Computed values

| crystal | space group | case | theory | remark | result |
|---|---|---|---|---|---|
| rhombohedral In3S2 | R-3m | in the Sc3S2 lattice | PET-OMat-S (machine-learned potential) | without LO-TO splitting | maximum zone-center phonon frequency (no LO-TO splitting) 241 cm-1 |
| Sr2NF | R-3m | on the lattice of Ba2NF | DFT-HSE06 | - | calculated lowest direct bandgap 2.056 eV |
| tetragonal Ca2RbCsAs2 | P4mm | - | MS0 | - | formation enthalpy -0.92 eV per atom |
| AgCuF6 | P312 | - | PBEsol+SOC | - | max. atomic spin moment m_s 0.000 Bohr magnetons |